DFT results

BaLaO (P4/nmm), (001) surface; r2SCAN+rVV10; surface energy per unit area: 0.46 J/m^2
orthorhombic Ba2Ni3N2(010) slab (Aea2), nonmagnetic calculation; r²SCAN; surface energy per unit area: 0.65 J/m^2
monoclinic CuHg2InSe4(31-3) slab (Cm); r²SCAN; surface energy per unit area: 0.26 J/m^2
rhombohedral ZnBeS2(11-20) slab (R3m); r²SCAN; surface energy per unit area: 0.50 J/m^2
tetragonal Si2BAs(211) slab (I-42d); r²SCAN (remark: may be polar); surface energy per unit area: 1.58 J/m^2
cubic NiIrSi(111) slab (F-43m), nonmagnetic calculation; r²SCAN; surface energy per unit area: 2.08 J/m^2
trigonal Cs2PdC2(21-30) slab (P-3m1); r²SCAN; surface energy per unit area: 0.30 J/m^2
tetragonal Cu3AlSe4(102) slab (I-42m); r²SCAN; surface energy per unit area: 0.49 J/m^2
cubic SrMoO3(100) slab; r²SCAN; surface energy per unit area: 1.31 J/m^2
orthorhombic Cs2HfO3(110) slab (Cmcm); r²SCAN; surface energy per unit area: 0.33 J/m^2
Cu3In3O8 (P21/c), (010) surface; r²SCAN; surface energy per unit area: 1.10 J/m^2
tetragonal ThPb(001) slab (I4_1/amd); r²SCAN; surface energy per unit area: 0.72 J/m^2
rhombohedral CePd5As(10-11) slab (R-3); r²SCAN; surface energy per unit area: 1.33 J/m^2
tetragonal FeNi2(118) slab (I4_1/amd); r²SCAN; surface energy per unit area: 2.40 J/m^2
orthorhombic Ti3Ta2MoB4(001) slab (Amm2); r²SCAN; surface energy per unit area: 3.04 J/m^2
rhombohedral CdIBr(11-20) slab (R3m); r2SCAN+rVV10; surface energy per unit area: 0.26 J/m^2
Ti7SiO16 (Pc), (001) surface; r²SCAN; surface energy per unit area: 1.13 J/m^2
orthorhombic AlIrO4(010) slab (Cmmm); r²SCAN; surface energy per unit area: 0.92 J/m^2
rhombohedral RbScO2(10-17) slab (R-3m); r2SCAN+rVV10; surface energy per unit area: 0.75 J/m^2
Sc2GaAs (Cmcm), (101) surface; r2SCAN+rVV10; surface energy per unit area: 1.17 J/m^2
rhombohedral Bi15Sc16HfS48(01-12) slab (R3); r²SCAN; surface energy per unit area: 0.38 J/m^2
tetragonal Dy5Zn3(310) slab (I4/mcm); r²SCAN; surface energy per unit area: 1.15 J/m^2
orthorhombic ZrMoMn(011) slab (Imma); r²SCAN; surface energy per unit area: 2.38 J/m^2
antifluorite K2O (Fm-3m), (331) surface; r²SCAN; surface energy per unit area: 0.33 J/m^2